With PBE+D4, we obtain for the Sb_In defect in rock-salt InSe (1 in 16) a DOS near EF (about ±0.4 eV) of 0.453 states/eV per atom.
With DFT-PBEsol, we obtain for the Ti_W defect in WN (space group P63mc, #186) (12.5% Ti) a DOS near EF (about ±0.4 eV) of 0.643 states/eV per atom.
With r²SCAN+rVV10, we obtain for the Nb_W defect in WTaSSe3 (space group P3m1, #156) (25% Nb) a DOS near EF (about ±0.4 eV) of 0.435 states/eV per atom.
Calculations on NbMoS2Se2 (space group Pm) with GFN1-xTB (tight binding) yield a DOS near EF (about ±0.4 eV) of 0.648 states/eV per atom.
With DFT-PBEsol, we obtain for a nanosheet of Y2C2IBr a DOS near EF (about ±0.4 eV) of 0.246 states/eV per atom and an enthalpy of mixing from the two-dimensional end members YCI and YCBr of the same structure type of 0.681 meV atom⁻¹.
Calculations on the Al_Rh× defect in Al3Rh (space group Pm-3m, #221) (32-atom cell) with LAK yield a DOS near EF (about ±0.4 eV) of 0.290 states/eV per atom.
With SCAN, we obtain for Ru substituting for Co (8-fold site) in Fe5Co4Pd (space group P4/mmm) (25% Ru) (remark: doubtful: it relaxed to a cell whose proportions differ from the given one's by over 8%) a DOS near EF (about ±0.4 eV) of 0.683 states/eV per atom, a spin polarisation in the vicinity of the Fermi level of -35.68 %, a M_tot per cell of 22.04 μB and a largest on-site spin moment of 3.146 μB.
With PBE+D3, we obtain for CSi3 (space group P-4m2, #115) a DOS near EF (about ±0.4 eV) of 0.128 states/eV per atom.
Calculations on delafossite CoPdO2 with DFT (r2SCAN) yield a DOS near EF (about ±0.4 eV) of 0.183 states/eV per atom.
With PBE+D3(BJ), we obtain for ordered Sn0.5Ge0.5Se2 (space group C2/m, #12) (remark: doubtful) a DOS near EF (about ±0.4 eV) of 0.219 states/eV per atom.
Calculations on the Ge_Al defect in AlZr2N MAX phase (25% Ge) with DFT (r2SCAN) yield a DOS near EF (about ±0.4 eV) of 0.376 states/eV per atom.
With DFT-PBEsol, we obtain for the Al_Ga defect in A15 GaNb3 (25% Al) a DOS near EF (about ±0.4 eV) of 1.269 states/eV per atom.
Calculations on the Al_Si defect (site 4 of 4) in ordered Zr0.5Ti0.5Si2 (space group Amm2, #38) (1 in 20) with DFT (r2SCAN) (remark: doubtful: the average over energy may be far from the value at the Fermi level itself, and can even change the other way) yield a DOS near EF (about ±0.4 eV) of 0.243 states/eV per atom.
Calculations on SnSi3 (space group I-42d) with DFT-PBEsol yield a DOS near EF (about ±0.4 eV) of 0.415 states/eV per atom.
With r²SCAN+rVV10, we obtain for ordered ReS1.25Se0.75 (space group Pm, #6) a DOS near EF (about ±0.4 eV) of 0.268 states/eV per atom.
Calculations on the S_N defect in In2NP (space group R3m, #160) (1 in 7) with DFT-PBEsol yield a DOS near EF (about ±0.4 eV) of 0.094 states/eV per atom.